Computed values

Task: estimate the r²SCAN+SOC result for C22H15ClN2 [P-1].
Answer: spin-orbit-induced spin splitting in the valence band 0.00 meV, valence-band spin-splitting constant 0.00 eV Å, CB spin splitting 0.00 meV and conduction band spin splitting parameter α<sub>c</sub> 0.00 eV Å

Q: What does r²SCAN+SOC give for Cs2CaCd2Se4 [C2/m]?
A: The spin-orbit-induced spin splitting in the valence band is 0.00 meV, the valence-band spin-splitting constant is 0.00 eV Å, the CB spin splitting is 0.00 meV and the conduction band spin splitting parameter α<sub>c</sub> is 0.00 eV Å.

Task: estimate the r²SCAN+SOC result for alpha-LiBO<sub>2</sub>.
Answer: spin-orbit-induced spin splitting in the valence band 0.00 meV, valence-band spin-splitting constant 0.00 eV Å, CB spin splitting 0.00 meV and conduction band spin splitting parameter α<sub>c</sub> 0.00 eV Å

Q: What does r²SCAN+SOC give for alpha-FeP<sub>4</sub>?
A: The spin-orbit-induced spin splitting in the valence band is 0.00 meV, the valence-band spin-splitting constant is 0.00 eV Å, the CB spin splitting is 0.00 meV and the conduction band spin splitting parameter α<sub>c</sub> is 0.00 eV Å.

Task: estimate the r²SCAN+SOC result for Sc(OH)Br<sub>2</sub>·5H<sub>2</sub>O [P-1, triclinic].
Answer: spin-orbit-induced spin splitting in the valence band 0.00 meV, valence-band spin-splitting constant 0.00 eV Å, CB spin splitting 0.00 meV and conduction band spin splitting parameter α<sub>c</sub> 0.00 eV Å

Q: What does r²SCAN+SOC give for Bi<sub>2</sub>MoO<sub>6</sub> [Cmce, orthorhombic]?
A: The spin-orbit-induced spin splitting in the valence band is 0.00 meV, the valence-band spin-splitting constant is 0.00 eV Å, the CB spin splitting is 0.00 meV and the conduction band spin splitting parameter α<sub>c</sub> is 0.00 eV Å.

Task: estimate the r²SCAN+SOC result for Ag<sub>2</sub>HgO<sub>4</sub> [I4<sub>1</sub>/a, tetragonal].
Answer: spin-orbit-induced spin splitting in the valence band 0.00 meV, valence-band spin-splitting constant 0.00 eV Å, CB spin splitting 0.00 meV and conduction band spin splitting parameter α<sub>c</sub> 0.00 eV Å

Task: estimate the r²SCAN+SOC result for ZrSnTe<sub>4</sub> [Cmc2<sub>1</sub>, orthorhombic].
Answer: spin-orbit-induced spin splitting in the valence band 73 meV, valence-band spin-splitting constant 0.85 eV Å and CB spin splitting 4 meV

Q: What does r²SCAN+SOC give for MoO<sub>2</sub>Br<sub>2</sub> [Pmm2, orthorhombic]?
A: The spin-orbit-induced spin splitting in the valence band is 0.00 meV and the CB spin splitting is 41 meV.

Task: estimate the r²SCAN+SOC result for HgPdCl<sub>6</sub> [P-31c, trigonal].
Answer: spin-orbit-induced spin splitting in the valence band 0.00 meV, valence-band spin-splitting constant 0.00 eV Å, CB spin splitting 0.00 meV and conduction band spin splitting parameter α<sub>c</sub> 0.00 eV Å

Task: estimate the r²SCAN+SOC result for NaSrInCl<sub>6</sub> [P-31c, trigonal].
Answer: spin-orbit-induced spin splitting in the valence band 0.00 meV, valence-band spin-splitting constant 0.00 eV Å, CB spin splitting 0.00 meV and conduction band spin splitting parameter α<sub>c</sub> 0.00 eV Å

Q: What does r²SCAN+SOC give for Lu(SeO3)F [P21/c]?
A: The spin-orbit-induced spin splitting in the valence band is 0.00 meV, the valence-band spin-splitting constant is 0.00 eV Å, the CB spin splitting is 0.00 meV and the conduction band spin splitting parameter α<sub>c</sub> is 0.00 eV Å.

Task: estimate the r²SCAN+SOC result for KCu<sub>2</sub>AsS<sub>3</sub> [P-1, triclinic].
Answer: spin-orbit-induced spin splitting in the valence band 0.00 meV, valence-band spin-splitting constant 0.00 eV Å, CB spin splitting 0.00 meV and conduction band spin splitting parameter α<sub>c</sub> 0.00 eV Å

Q: What does r²SCAN+SOC give for InTa<sub>3</sub>O<sub>9</sub> [Pnma, orthorhombic]?
A: The spin-orbit-induced spin splitting in the valence band is 0.00 meV, the valence-band spin-splitting constant is 0.00 eV Å, the CB spin splitting is 0.00 meV and the conduction band spin splitting parameter α<sub>c</sub> is 0.00 eV Å.

Task: estimate the r²SCAN+SOC result for C7H13N3O3 [P21].
Answer: spin-orbit-induced spin splitting in the valence band 0.00 meV and CB spin splitting 0.00 meV

Q: What does r²SCAN+SOC give for BaYAuTe<sub>3</sub> [Pnma, orthorhombic]?
A: The spin-orbit-induced spin splitting in the valence band is 0.00 meV, the valence-band spin-splitting constant is 0.00 eV Å, the CB spin splitting is 0.00 meV and the conduction band spin splitting parameter α<sub>c</sub> is 0.00 eV Å.